Computed values

With r2SCAN, we obtain for the As-doped a-Ti₀.₅₀(Si,Ge)0.50/Si₀.₅Ge₀.₅ contact (sample 22, dopant on Ge site 3 in plane 4, with 2 Ge and 2 Si neighbors) a dopant-induced volume change of 1.77 Å³, a residual ΔE after dopant removal of 0.00074 eV and a magnitude of the residual volume change ΔV_res after dopant removal of 0.31 Å³.
Calculations on the Se-doped a-Ti₀.₅₀Si₀.₅₀/Si contact (sample 21, dopant on Si site 2 in plane 3, with 4 Si neighbors) with r2SCAN yield a dopant-induced volume change of 1.19 Å³, a residual ΔE after dopant removal of 0.0015 eV and a magnitude of the residual volume change ΔV_res after dopant removal of 0.30 Å³.
Calculations on the B-doped a-Ti₀.₅₀Si₀.₅₀/Si contact (sample 5, dopant on Si site 1 in plane 4, with 4 Si neighbors) with r2SCAN yield a dopant-induced volume change of -11.1 Å³, a residual ΔE after dopant removal of 0.00029 eV and a magnitude of the residual volume change ΔV_res after dopant removal of 0.082 Å³.
With r2SCAN, we obtain for the Ga-doped a-Ti₀.₅₀Si₀.₅₀/Si contact (sample 8, dopant on Si site 13 in the film, coordination 6 Ti + 1 Si) a dopant-induced volume change of 2.51 Å³, a residual ΔE after dopant removal of 0.0019 eV and a magnitude of the residual volume change ΔV_res after dopant removal of 0.024 Å³.